{"formula": "HfO2/SiO2 on Si(001) (model 2)", "case": "O atom (bonded to 2 Si at 1.68 to 1.70 Å and 1 Hf at 2.38 Å; 1.6 Å into the amorphous SiO2 from the SiO2/HfO2 interface nearest the channel's lower face) in a stack", "xc": "HSE06", "remark": "one small model of the interface", "intrinsic-atomic-orbital (IAO) charge of O (ground state) [e]": -0.89}